First-principles data

PET-MAD-S 1.6+D3(BJ) (machine-learned potential) gives Mg2BrI3 (space group Pm, No. 6) a shear modulus (Hill average) of 11.02 GPa, a Young's modulus (Hill average) of 27.23 GPa and a Poisson's ratio (Hill average) of 0.235.
PET-OMat-S (machine-learned potential) gives the cobalt palladium hafnium germanide Co5PdHfGe4 (space group Amm2, No. 38) a shear modulus (Hill average) of 67.28 GPa, a Young's modulus (Hill average) of 178.0 GPa, a highest zone-centre vibration of the computed cell of 323.7 cm⁻¹, an energy of mixing from Co6HfGe4 and Pd6HfGe4 in the P-6m2 structure of 22.35 meV/atom, a Poisson's ratio (Hill average) of 0.323 and a longitudinal speed of sound in a polycrystal of 5.151 km/s.
PET-OMAD-S (machine-learned potential) gives SrCaAs2P4 (space group P1, No. 1) a shear modulus (Hill average) of 27.40 GPa, a Young's modulus (Hill average) of 69.07 GPa, a highest zone-centre vibration of the computed cell of 444.9 cm⁻¹, an energy of mixing from CaAsP2 and SrAsP2 in the P-1 structure of 5.795 meV/atom, a Poisson's ratio (Hill average) of 0.261 and a longitudinal speed of sound in a polycrystal of 4.706 km/s.
PET-OMat-S+D3(BJ) (machine-learned potential) gives ScSb3Se4Te2 (space group Cm, No. 8) a shear modulus (Hill average) of 20.55 GPa, a Young's modulus (Hill average) of 51.91 GPa and a Poisson's ratio (Hill average) of 0.263.
r2SCAN gives the scandium indium nitride Sc2InN3 (space group I4/mmm, No. 139) a shear modulus (Hill average) of 137.1 GPa, a Young's modulus (Hill average) of 335.5 GPa, an elastic constant C11 of 409.7 GPa, an elastic constant C12 of 77.19 GPa, an elastic constant C13 of 127.2 GPa and an elastic constant C33 of 339.6 GPa.
PET-OMAD-S (machine-learned potential) gives RbNa4I5 (space group C2/m) a shear modulus (Hill average) of 7.23 GPa, a Young's modulus (Hill average) of 18.44 GPa, a Poisson's ratio (Hill average) of 0.276, a longitudinal speed of sound in a polycrystal of 2.491 km/s, a transverse speed of sound in a polycrystal of 1.386 km/s and an elastic Debye temperature of 139.4 K.
PBEsol gives the magnesium hafnium manganese nitride Mg3HfMn2N6 (space group C2/m, No. 12) (remark: not the ground state) a shear modulus (Hill average) of 148.6 GPa, a Young's modulus (Hill average) of 359.8 GPa, a highest zone-centre vibration of the computed cell of 710.3 cm⁻¹, a largest spin moment on one atom of 2.719 μB, a Poisson's ratio (Hill average) of 0.211 and a longitudinal speed of sound in a polycrystal of 7.982 km/s.
r2SCAN predicts that Pb3ZnSTe2Se (space group Pm) has a shear modulus (Hill average) of 12.87 GPa, a Young's modulus (Hill average) of 33.35 GPa, a highest zone-centre vibration of the computed cell of 211.7 cm⁻¹, an energy of mixing from Pb3ZnSTe3 and Pb3ZnSSe3 in the Amm2 structure of 10.86 meV/atom, a Poisson's ratio (Hill average) of 0.295 and a longitudinal speed of sound in a polycrystal of 2.514 km/s.
PET-OMat-S (machine-learned potential) gives intermetallic Fe5Pt4Pd (space group P2/m, No. 10) a shear modulus (Hill average) of 137.4 GPa, a Young's modulus (Hill average) of 339.7 GPa, a Poisson's ratio (Hill average) of 0.236, a longitudinal speed of sound in a polycrystal of 5.161 km/s, a transverse speed of sound in a polycrystal of 3.035 km/s and an elastic Debye temperature of 426.2 K.
MACE-MPA-0 (machine-learned potential) predicts that the hafnium oxide Hf4O (space group Fdd2, No. 43) has a shear modulus (Hill average) of 55.05 GPa, a Young's modulus (Hill average) of 147.6 GPa, a Poisson's ratio (Hill average) of 0.341, a longitudinal speed of sound in a polycrystal of 4.161 km/s, a transverse speed of sound in a polycrystal of 2.045 km/s and an elastic Debye temperature of 258.9 K.
r2SCAN predicts that the copper cobalt tin sulfide Cu4CoSn2S7 (space group C2, No. 5) (remark: not the ground state) has a shear modulus (Hill average) of 31.43 GPa, a Young's modulus (Hill average) of 83.01 GPa, a largest spin moment on one atom of 2.291 μB, a Poisson's ratio (Hill average) of 0.320, a longitudinal speed of sound in a polycrystal of 5.039 km/s and a transverse speed of sound in a polycrystal of 2.590 km/s.
PET-OMat-S (machine-learned potential) gives intermetallic NbRu2NiAl2 (space group Amm2, No. 38) a shear modulus (Hill average) of 79.59 GPa, a Young's modulus (Hill average) of 210.2 GPa, a Poisson's ratio (Hill average) of 0.320, a longitudinal speed of sound in a polycrystal of 6.129 km/s, a transverse speed of sound in a polycrystal of 3.151 km/s and an elastic Debye temperature of 435.1 K.
EAM (force field) gives NiCuAl3 (space group P3m1) a shear modulus (Hill average) of 10.82 GPa, a Young's modulus (Hill average) of 31.19 GPa, an elastic constant C11 of 105.0 GPa, an elastic constant C12 of 98.57 GPa, an elastic constant C13 of 64.32 GPa and an elastic constant C33 of 125.5 GPa.
MACE-MPA-0 (machine-learned potential) predicts that BaAu2SiS2Se2 (space group P21212, No. 18) has a shear modulus (Hill average) of 5.42 GPa, a Young's modulus (Hill average) of 14.65 GPa, a highest zone-centre vibration of the computed cell of 467.4 cm⁻¹, a Poisson's ratio (Hill average) of 0.351, a longitudinal speed of sound in a polycrystal of 2.002 km/s and a transverse speed of sound in a polycrystal of 0.960 km/s.
MACE-MPA-0 (machine-learned potential) gives intermetallic Mn8Co (space group I4/mmm, No. 139) (remark: not the ground state) a shear modulus (Hill average) of 65.57 GPa, a Young's modulus (Hill average) of 167.8 GPa, an elastic constant C11 of 241.9 GPa, an elastic constant C12 of 16.71 GPa, an elastic constant C13 of 110.7 GPa and an elastic constant C33 of 189.3 GPa.
SevenNet-0+D3(BJ) (machine-learned potential) predicts that W2Mo3S10 (space group Cm) has a shear modulus (Hill average) of 31.02 GPa, a Young's modulus (Hill average) of 81.09 GPa and a Poisson's ratio (Hill average) of 0.307.